amorphous InGaZnO4, Ga atom (neighbours O at 1.85, 1.85 and 1.86 Å; H at 1.61 Å; nearest metal Zn at 2.81 Å; 1.61 Å from the defect) at an O vacancy holding one H (charge +1; as H on metal; the missing O was bonded to 2 Ga and 2 Zn; nearest metals Zn at 1.7 Å, Ga at 1.7 Å, Ga at 2.3 Å, Zn at 2.6 Å and Zn at 3.6 Å) / LAK ΔSCF on r²SCAN geometries (remark: not checked against measurements; a learned potential made the glass; without the cell's charged background, about 0.2 eV higher per unit of positive charge) / Ga 2p BE shift vs. mean Ga BE of the defect-free film: 0.04 eV